carbon [Fd-3m], V(C)^×, 32-site supercell, all Δμ = 0 relative to the elemental phases by DFT-PBEsol (remark: doubtful: it includes the strain energy of another functional's geometry) -> defect formation energy 6.6 eV [experiment: C (graphite, P63/mmc): vacancy formation energy 7 eV (experimental estimate)]
Ge1 O8 Si3 [C2], F(i)^×, 24-site supercell, all Δμ = 0 relative to the elemental phases by PBEsol+D3(BJ) (remark: doubtful: it includes the strain energy of another functional's geometry) -> defect formation energy 0.5 eV
B2 Ta1 Zr1 [R-3m], Zr(Ta)^×, 28-site supercell, all Δμ = 0 relative to the elemental phases by PET-OMat-S (machine-learned potential) -> defect formation energy 0.8 eV
Ru2Al3 [I4/mmm], neutral Al vacancy (next to 9 Al and 5 Ru), 25-atom cell, Al-rich by LAK (remark: doubtful: it includes the strain energy of another functional's geometry) -> defect formation energy 3.1 eV
Fe2Co3Cu3 [P4mm], neutral Fe-on-Cu antisite (next to 2 Co, 6 Cu and 4 Fe), 32-atom cell, from the pure elements by PET-OMat-S (machine-learned potential) -> defect formation energy 0.0 eV
As2 Eu1 In2 [P63/mmc], As(i)^×, 30-site supercell, all Δμ = 0 relative to the elemental phases by DFT-PBEsol -> defect formation energy 1.6 eV
Mo2 S1 Se7 Ta2 [P3m1], V(Mo)^× (site 2 of 2), 36-site supercell, all Δμ = 0 relative to the elemental phases by MACE-MPA-0 (machine-learned potential) (remark: doubtful: it includes the strain energy of another functional's geometry) -> defect formation energy 3.8 eV
zhangpeishanite (BaFCl), V(F)^×, 24-site supercell, all Δμ = 0 relative to the elemental phases by PBE+D3(BJ) (remark: doubtful: it includes the strain energy of another functional's geometry) -> defect formation energy 6.4 eV
S1 Se1 Zn2 [C222], V(Se)^×, +0.75% equibiaxial strain in (110) ∥ cubic {100}, supercell size: 32 atoms, pure elemental reservoirs by rSCAN (remark: doubtful: it includes the strain energy of another functional's geometry) -> defect formation energy 4.0 eV
Mg1 Se2 Zn1 [P3m1], V(Mg)^×, 36-site supercell, all Δμ = 0 relative to the elemental phases by DFT-PBEsol -> defect formation energy 4.8 eV
Al5 As6 In1 [P1], V(As)^× (site 6 of 6), 24-site supercell, all Δμ = 0 relative to the elemental phases by PET-OMat-S (machine-learned potential) -> defect formation energy 3.5 eV
MgHfTa2O8 [P2], neutral H interstitial, 24-atom cell, from the pure elements by DFT-PBEsol (remark: doubtful: it includes the strain energy of another functional's geometry) -> defect formation energy 1.4 eV
N2 O1 Si1 Ti1 [Cc], V(Si)^×, 30-site supercell, all Δμ = 0 relative to the elemental phases by DFT-PBE (remark: doubtful: it includes the strain energy of another functional's geometry) -> defect formation energy 9.5 eV
Ti3AlN4 [P3m1], neutral Li interstitial, 32-atom cell, from the pure elements by DFT-PBE (remark: doubtful: it includes the strain energy of another functional's geometry) -> defect formation energy 1.4 eV
Ga3 In2 N5 [C2], V(N)^× (site 2 of 3), 30-site supercell, all Δμ = 0 relative to the elemental phases by DFT-PBEsol -> defect formation energy 2.4 eV
Hg2 O4 Si1 [Fddd], V(Hg)^×, 28-site supercell, all Δμ = 0 relative to the elemental phases by MACE-MPA-0+D3(BJ) (machine-learned potential) -> defect formation energy 3.0 eV
Mo2 S2 Se4 W1, W(Se)^× (next to 1 Mo and 2 W) in a sheet, 27-site supercell, all Δμ = 0 relative to the elemental phases by DFT (LDA) (remark: doubtful: it includes the strain energy of another functional's geometry) -> defect formation energy 6.6 eV
SnPb2SiGe4 [Amm2], neutral Si vacancy, 32-atom cell, from the pure elements by MACE-MPA-0 (machine-learned potential) -> defect formation energy 0.7 eV
InAlSb2 [P-4m2], neutral Sb-on-Al antisite, 32-atom cell, from the pure elements by WC (remark: doubtful: it includes the strain energy of another functional's geometry) -> defect formation energy 1.6 eV
Cs2Mg2Br3I3 [P-6m2], neutral Cs vacancy (site 1 of 2), 30-atom cell, from the pure elements by MACE-MPA-0 (machine-learned potential) -> defect formation energy 3.0 eV
As1 In5 P3 Sb1 [Cm], As(P)^× (site 2 of 3), 30-site supercell, all Δμ = 0 relative to the elemental phases by optB88-vdW (remark: doubtful: it includes the strain energy of another functional's geometry) -> defect formation energy -0.1 eV
N2 Ta1 W1 [P-6m2], V(N)^×, 36-site supercell, all Δμ = 0 relative to the elemental phases by DFT (r2SCAN) -> defect formation energy 1.5 eV
TaNb2N3 [P-6m2], neutral Nb-on-Ta antisite, 24-atom cell, from the pure elements by DFT-PBE (remark: doubtful: it includes the strain energy of another functional's geometry) -> defect formation energy 0.0 eV
Al1 Ga1 In1 N3 [P3m1], Ga(Al)^× (site 1 of 2), 36-site supercell, all Δμ = 0 relative to the elemental phases by DFT-PBE -> defect formation energy 1.7 eV